Simulation summary

At the SCAN+rVV10 level, neutral Ge on the Cd site in tetragonal CdAg₂GeTe₄ (I-4) (32-atom cell, μi = μi(pure element)) (remark: doubtful: it includes the strain energy of another functional's geometry) shows a formation energy of 1.58 eV. According to optB88-vdW, a neutral Ag vacancy in BaSrAg2Zn2 (P-3m1) (24-atom cell, from the pure elements) (remark: doubtful: it includes the strain energy of another functional's geometry) has a formation energy of 0.81 eV.